{"compound": "Hf2Ti2NbN5", "space_group": "R3m", "system": "Ta substituting for Nb, 1 in 4", "method": "DFT-r2SCAN", "energy of substitution [eV]": 0.07}
{"compound": "karrooite (MgTi₂O₅)", "space_group": "Cmcm, orthorhombic", "system": "(001) facet, 5.1 Å slab", "method": "DFT-PBEsol", "ionization potential (IP) [eV]": 6.07}
{"compound": "FeIrAl₂", "space_group": "Fm3̄m, cubic", "system": "(110) facet, 4.1 Å slab", "method": "DFT-PBEsol", "work function φ [eV]": 4.71}
{"compound": "GeSiO₄", "space_group": "Cmmm, orthorhombic", "system": "(010) facet, 12.4 Å slab", "method": "PBEsol+D3(BJ)", "calculated Eg^dir [eV]": 1.943}
{"compound": "IrCo₂Ni", "space_group": "P3m1, trigonal", "method": "PET-OMat-S (machine-learned potential)", "bulk modulus B0 [GPa]": 218}
{"compound": "Co₃PdAg₅Sn₃", "space_group": "P3m1, trigonal", "method": "DFT-PBEsol", "calculated bandgap energy [eV]": 0.00}
{"compound": "InAlPAs", "space_group": "P3m1, trigonal", "system": "(112̄0) facet, 6.2 Å slab", "method": "PET-MAD-S 1.6 (machine-learned potential)", "surface energy γ [J m-2]": 0.70}
{"compound": "PdTa₂S₄Se₂", "space_group": "C2/m, monoclinic", "system": "two-dimensional (2D) nanosheet, layer count 2", "method": "PBE+D3(BJ)", "cleavage energy Ecl [J m-2]": 0.54}
{"compound": "MgCd₄HgSe₄S₂", "space_group": "Cm, monoclinic", "method": "DFT-PBEsol", "CBM effective mass [m₀]": 0.08}
{"compound": "Ca₃BN₃", "space_group": "P4/mmm, tetragonal", "system": "(110) facet, 5.0 Å slab", "method": "HSE06@PBE", "electron affinity (EA) [eV]": 1.76}
{"compound": "LaNi₂P₂", "space_group": "I4/mmm, tetragonal", "system": "neutral P vacancy defect (Vac_P), 25-atom host supercell, chemical potentials taken from the elemental phases", "method": "DFT-PBEsol", "remark": "doubtful: it includes the strain energy of another functional's geometry", "defect formation enthalpy ΔHf [eV]": 2.64}
{"compound": "GaAlNAs", "space_group": "P3m1", "system": "(11-20) surface, 7.1 Å film", "method": "DFT-PBEsol", "surface energy γ [J m-2]": 0.17}
{"compound": "rock-salt GaN", "space_group": "Fm-3m", "method": "DFT-PBEsol", "cell length a [Å]": 4.222, "ρ [g/cc]": 7.390, "mean nearest-neighbour (NN) spacing [Å]": 2.111, "average bond length from Ga to its 6 closest atoms [Å]": 2.111, "experiment": "GaN (hexagonal, P63mc): density = 6.1 g/cm³ (293 K)"}
{"compound": "Hf₂TiN₃", "space_group": "Immm, orthorhombic", "system": "Ta incorporated on the Hf sublattice (Ta_Hf), dopant: Ta, 25%", "method": "vdW-DF-cx", "D(E) averaged from about 0.4 eV below to about 0.4 eV above EF [states/eV per atom]": 0.381}
{"compound": "WMoO₆", "space_group": "P4mm, tetragonal", "method": "DFT-r2SCAN", "cell length a [Å]": 5.296}
{"compound": "Hf2GaSb3", "space_group": "P-4m2", "system": "Zn substituting for Ga, 1 in 4", "method": "DFT-PBEsol", "cell length a [Å]": 3.880, "c-axis lattice parameter [Å]": 8.572, "average distance from the impurity site to the 8 nearest atoms [Å]": 2.852, "relative change in mean atomic volume [%]": -0.115}
{"compound": "CoAl3", "space_group": "Pm-3m", "system": "(111) surface, 13.0 Å film", "method": "PET-OMat-S (machine-learned potential)", "surface energy γ [J m-2]": 0.86}
{"compound": "Ba₂GeSe₂S₂", "space_group": "P2₁/m, monoclinic", "method": "HSE06@PBE", "calculated bandgap energy [eV]": 2.71}
{"compound": "hcp Fe", "space_group": "P63/mmc", "system": "(11-20) surface, 3.6 Å film", "method": "EAM (force field)", "surface energy γ [J m-2]": 1.72, "experiment": "Fe (Im-3m): mean surface energy = 2 J/m² (rounded value)"}
{"compound": "RbMnTe₂", "space_group": "I4̄m2, tetragonal", "system": "(100) facet, 4.3 Å slab", "method": "DFT-PBEsol", "mean nearest-neighbour (NN) spacing [Å]": 2.773, "z_max − z_min of the slab's atomic positions [Å]": 5.101, "minimum distance between any two atoms [Å]": 2.453}
{"compound": "Hf₂ZrTa₃N₆", "space_group": "P6̄2m, hexagonal", "method": "DFT-PBE", "bulk modulus B0 [GPa]": 291}
{"compound": "ReFe3", "space_group": "P63/mmc", "system": "Cd substituting for Re, 16.7% Cd", "method": "rVV10", "D(E) averaged from about 0.4 eV below to about 0.4 eV above EF [states/eV per atom]": 1.214, "spin polarisation of the electronic states near the Fermi level [%]": -13.40, "total spin magnetic moment of the cell [Bohr magnetons]": 8.794, "highest spin moment of any atom [Bohr magnetons]": 1.009}
{"compound": "CdIn2SnO6", "space_group": "P-3m1", "system": "Hg substituting for In, 12.5% Hg", "method": "r2SCAN+D3(BJ)", "calculated energy separation between the highest filled and lowest empty states [eV]": 0.000}
{"compound": "ZrN", "space_group": "I4/mmm, tetragonal", "system": "neutral N vacancy defect (Vac_N), -0.75% biaxial strain in the (001) plane, 32-atom supercell", "method": "DFT-PBE", "D(E) averaged from about 0.4 eV below to about 0.4 eV above EF [states/eV per atom]": 0.358}